First-principles data

At the HSE06 level, VTe₅ (Cmcm) shows a magnetic moment of 0.17 μB/atom.
According to LDA, Sn₄VS₈Se₂ (P3m1) has a magnetic moment of 0.07 μB/atom.
According to GGA-PBEsol, MnMoAs (P4/nmm) (uniaxially strained by +3% along [100], zero transverse strain) has a magnetic moment of 0.00 μB/atom.
According to MN15-L, cubic barium nickelate (with the lattice vectors of SrNiO₃) (remark: doubtful) has a magnetic moment of 0.28 μB/atom.
At the PBEsol+SOC level, Ir₂EuSb₂ (I4/mmm) shows a magnetic moment of 1.41 μB/atom.
According to GGA-PBEsol, HgMn₅ (Cmmm) has a magnetic moment of 0.54 μB/atom.
According to r²SCAN, Bi₂HoO₄I (P4/mmm) has a magnetic moment of 0.50 μB/atom.
According to GGA-PBEsol, Mn₇Ir (Fm-3m) (remark: doubtful) has a magnetic moment of 0.18 μB/atom.
According to HISS, Heusler PbPd₂Dy has a magnetic moment of 1.25 μB/atom.
According to GGA-PBEsol, iron distannide (Fddd) (antiferromagnetic order between adjacent (001) planes) has a magnetic moment of 0.00 μB/atom.
According to rMS-RPBEl, Fe5Pb2Ge (I4/mmm) has a magnetic moment of 1.37 μB/atom.
At the r²SCAN level, ZnPt₄Cr (P4/mmm) (remark: not the ground state) shows a magnetic moment of 0.43 μB/atom.
According to HSE06, Al₂CoRu₂Nb (Pmma) has a magnetic moment of 0.07 μB/atom.
At the r²SCAN level, Co₁₀RhIr₅ (C222) (remark: doubtful) shows a magnetic moment of 1.40 μB/atom.
According to r²SCAN, CrAgRb₂I₆ (P-3m1) (antiferromagnetic order between adjacent (10-10) planes) has a magnetic moment of 0.00 μB/atom.
According to HSE06, Fe6PtPdIr2 (P4mm) (remark: not the ground state; doubtful: it relaxed to a cell whose proportions differ from the given one's by over 8%) has a magnetic moment of 2.22 μB/atom.
According to HSE06, MnCrAs₂ (Pmn2₁) ((100) in-plane biaxial strain of +1%, no out-of-plane cell relaxation) (remark: doubtful: it relaxed to a cell whose proportions differ from the given one's by over 8%) has a magnetic moment of 1.75 μB/atom.
According to LDA, FeLa₂Te (R-3m) has a magnetic moment of 0.33 μB/atom.
According to LDA, Zn₄Pd₃Mn (P4/mmm) has a magnetic moment of 0.33 μB/atom.
At the OFR2 level, AlFeO₄ (I4₁md) shows a magnetic moment of 0.00 μB/atom.
At the r²SCAN level, CrPbS₂ (P4/nmm) shows a magnetic moment of 0.99 μB/atom.
According to r2SCAN-L, AlIn₂Mn₅ (I4/mmm) has a magnetic moment of 1.32 μB/atom.
According to r2SCAN+rVV10, VTe2 (P-6m2) (spins ferromagnetic) has a magnetic moment of 0.33 μB/atom.
At the LDA level, PdCo₄Fe (P3m1) shows a magnetic moment of 1.53 μB/atom.
At the GGA-PBEsol level, Cu₃Ni₆Ru₄Co₂ (C2/m) ([010] axis strained uniaxially by -0.75%) shows a magnetic moment of 0.24 μB/atom.
According to LDA, NiFe₃Si₄ (R3) (at 7.5 gigapascals) has a magnetic moment of 0.19 μB/atom.
According to GGA-PBEsol, NiPrSi (P4/nmm) has a magnetic moment of 0.79 μB/atom.
At the HSE06 level, GaFe₆Ge₂ (P-62m) shows a magnetic moment of 1.90 μB/atom.
According to rVV10, MoMn₂S₂Se₄ (P3m1) has a magnetic moment of 0.24 μB/atom.
According to HISS, Cr₂OSBr₂ (Pmmn) (at 1 gigapascals) has a magnetic moment of 1.00 μB/atom.
According to GGA-PBEsol, TiNbMo2O6 (R3) has a magnetic moment of 0.07 μB/atom.
According to AM05+SOC, SnPtU (P-62m) has a magnetic moment of 0.70 μB/atom.